DFT results

optB88-vdW//rev-vdW-DF2 gives the reaction Ru(tmm)(CO)3* → Ru(tmm)(CO)2* + CO* on Ru(0001) precovered with 7.5 H per nm² (1.59 nm² cell, tmm: trimethylenemethane) (remark: the same calculation in rev-vdW-DF2 missed its lab check on clean surfaces' barriers; no saddle, as the path falls straight to the products) an apparent barrier along the proposed path, referenced to the gas-phase reactant of -2.90 eV.
r2SCAN+rVV10//rev-vdW-DF2 gives the loss of one I atom from adsorbed CH3I to the Hf/N-terminated HfN(100) surface, leaving CH3* and I* (remark: the same calculation in rev-vdW-DF2 missed its lab check; no saddle, as the path falls straight to the products; a reactant or product has no intact minimum) an apparent barrier along the proposed path, referenced to the gas-phase reactant of -1.19 eV.
r2SCAN+rVV10//rev-vdW-DF2 predicts that the reaction MoO2Cl2* → MoO2Cl* + Cl* on Mo(110) precovered with 6.2 O per nm² (1.12 nm² cell) (remark: the same calculation in rev-vdW-DF2 missed its lab check on clean surfaces' barriers; the layer rearranges into a higher form than its reference, and a lower one may exist; no saddle, and the path may rise further) has an apparent barrier along the proposed path, referenced to the gas-phase reactant of -4.39 eV.
r2SCAN+rVV10//rev-vdW-DF2 predicts that *SiBr4 → *SiBr3 + *Br over W(110) (remark: the same calculation in rev-vdW-DF2 missed its lab check; it probably has a faster way to split; no saddle, as the path falls straight to the products; a reactant or product has no intact minimum; further bonds break past the saddle) has an apparent barrier along the proposed path, referenced to the gas-phase reactant of -3.93 eV.
r2SCAN+rVV10//rev-vdW-DF2 gives the reaction I2* → 2 I* on Ru/Si-terminated CsCl-type RuSi(110) (remark: the same calculation in rev-vdW-DF2 missed its lab check; no saddle, as the path falls straight to the products; a reactant or product has no intact minimum) an apparent barrier along the proposed path, referenced to the gas-phase reactant of -2.21 eV.
RPBE//rev-vdW-DF2 predicts that the reaction Ir(C2H4)2(Cp)* → Ir(cyclo[CCHCHCHCH])(C2H4)2* + H* on Ir(111) (remark: the barrier may be too low, as DFT didn't follow the whole path; no saddle, as the path falls straight to the products) has an apparent barrier along the proposed path, referenced to the gas-phase reactant of 0.68 eV.
RPBE//rev-vdW-DF2 predicts that Br2* -> 2 Br* on Al-terminated Al3Ti(110) (remark: no saddle, as the path falls straight to the products; a reactant or product has no intact minimum) has an apparent barrier along the proposed path, referenced to the gas-phase reactant of -1.36 eV.
r2SCAN+rVV10//rev-vdW-DF2 gives the decomposition of the HCl adsorbate to Cl and H adatoms on rhodium (211) (remark: the same calculation in rev-vdW-DF2 missed its lab check; no saddle, as the path falls straight to the products; the slab's lower magnetic state isn't used; a reactant or product has no intact minimum) an apparent barrier along the proposed path, referenced to the gas-phase reactant of -0.58 eV.
optB88-vdW//rev-vdW-DF2 gives Al(CH3)3(ads) → Al(CH3)2(ads) + CH3(ads) on RuAl(100) (Al termination, Ru precoverage 22.3 nm⁻²) (simulation cell of 1.07 nm² in the surface plane) (remark: the same calculation in rev-vdW-DF2 missed its lab check on clean surfaces' barriers; the program warned about an electronic state; the layer is metastable; no saddle was found on the path) an apparent barrier along the proposed path, referenced to the gas-phase reactant of -3.34 eV and a change in energy of the proposed path's highest point on going from the clean to the covered surface, both measured from the gas of -2.78 eV.
RPBE//rev-vdW-DF2 gives O2* -> 2 O* on Si-terminated CoSi2(111) (remark: it probably has a faster way to split; no saddle, as the path falls straight to the products; a reactant or product has no intact minimum) an apparent barrier along the proposed path, referenced to the gas-phase reactant of -1.38 eV.
RPBE//rev-vdW-DF2 gives O2* → 2 O* on Si-terminated PtSi(011) (b < a < c setting) (remark: it probably has a faster way to split; no saddle, as the path falls straight to the products; a reactant or product has no intact minimum) an apparent barrier along the proposed path, referenced to the gas-phase reactant of -2.18 eV.
RPBE//rev-vdW-DF2 predicts that the reaction Ni(PF3)4* → Ni(PF3)3* + PF3* on Ni-terminated δ-Ni2Si(100) (axes b < a < c) (remark: the barrier may be too low, as DFT didn't follow the whole path; no saddle, as the path falls straight to the products; a reactant or product has no intact minimum) has an apparent barrier along the proposed path, referenced to the gas-phase reactant of 1.11 eV.
r2SCAN+rVV10//rev-vdW-DF2 gives *Zn(C2H5)Cl → *Zn(C2H5) + *Cl over Co(0001) (remark: the same calculation in rev-vdW-DF2 missed its lab check; no saddle, as the path falls straight to the products; a reactant or product has no intact minimum) an apparent barrier along the proposed path, referenced to the gas-phase reactant of -1.99 eV.
rev-vdW-DF2 predicts that Cl2* -> 2 Cl* on Si-terminated NiSi2(111) (remark: this method missed its lab check; no saddle, as the path falls straight to the products; a reactant or product has no intact minimum) has an apparent barrier along the proposed path, referenced to the gas-phase reactant of -0.68 eV.
RPBE//rev-vdW-DF2 predicts that the reaction H2* → 2 H* on N-terminated ε-TaN(10-11) (remark: it probably has a faster way to split; no saddle, as the path falls straight to the products; a reactant or product has no intact minimum) has an apparent barrier along the proposed path, referenced to the gas-phase reactant of -0.36 eV.
rev-vdW-DF2 gives HBr* dissociation to Br* and H* on the N/Ti-terminated TiN(100) surface (remark: this method missed its lab check; no saddle was found on the path; a reactant or product has no intact minimum) an apparent barrier along the proposed path, referenced to the gas-phase reactant of -0.30 eV.
optB88-vdW//rev-vdW-DF2 predicts that Cl loss from SiClI3* to give SiI3* and Cl* on the Si-terminated (210) facet of TiSi (axis convention b < c < a) (remark: the same calculation in rev-vdW-DF2 missed its lab check; an earlier saddle may be higher; it probably has a faster way to split; no saddle was found on the path) has an apparent barrier along the proposed path, referenced to the gas-phase reactant of -2.37 eV.
RPBE//rev-vdW-DF2 gives the reaction IrH(PF3)4* → IrH(PF3)3* + PF3* on Si-terminated IrSi(011) (axes b < a < c) (remark: no saddle, as the path falls straight to the products) an apparent barrier along the proposed path, referenced to the gas-phase reactant of 1.39 eV.